Computed values

crystal & space group & theory & energy of formation [eV per atom] \\
\hline
cubic NiCuZnAl intermetallic & F-43m & DFT-HSE06 & -0.34 \\